DFT results

With PBEsol, we obtain for antiperovskite Sr3PbO [Pm-3m] an enthalpy of formation of -1.52 eV atom⁻¹.
Calculations on ordered Ga0.25Al0.75As [Cc] with PBEsol yield an average volume per atom of 22.9 Å³/atom.
Calculations on NbBiI [P3m1] with PBE+D3(BJ) yield a mean density of states in a window of roughly ±0.2 eV centred on EF of 1.054 states/eV per atom and an avg. Fermi velocity vF of 2.797 10⁵ m/s.
With PBE, we obtain for Co3Mn [Pm-3m] (biaxial ε∥ = +0.5%, (001) plane) (remark: doubtful) an average volume per atom of 10.4 Å³/atom.
Calculations on In2AlP3 [P3m1] with PET-OMat-S (machine-learned potential) yield an average volume per atom of 24.4 Å³/atom.
Calculations on AuAg7InPb [Pm] with MACE-MPA-0 (machine-learned potential) yield a VRH shear modulus G of 12.64 GPa, an aggregate Young's modulus Y (VRH) of 35.51 GPa, a Voigt-Reuss-Hill Poisson ratio ν_VRH of 0.405, a longitudinal acoustic velocity (polycrystalline average) of 2.744 km/s, a transverse elastic wave velocity in the polycrystal of 1.096 km/s and an elastic-constant Debye temperature TD of 135.9 K.
Calculations on W7CrN8 [P3m1] with rSCAN yield an average volume per atom of 9.9 Å³/atom.
With PBE, we obtain for NaLi2H3 [P-3m1] (+2% axial strain in the [11-20] direction) a calculated VBM–CBM gap of 3.69 eV.
Calculations on Th2Sn [I4/mcm] with WC yield a mean density of states in a window of roughly ±0.2 eV centred on EF of 0.815 states/eV per atom.
Calculations on CoVC2 [Pnma] with PBE yield a largest atomic spin magnetic moment of 0.000 μ_B.
With MACE-MPA-0+D3(BJ) (machine-learned potential), we obtain for Zn4GeSiO8 [I-4] (+4.5% axial strain in the [100] direction) an average volume per atom of 12.1 Å³/atom.
Calculations on LuYAl2O6 [Imm2] with r2SCAN+D3(BJ) yield a conduction-band effective mass of 0.79 m0.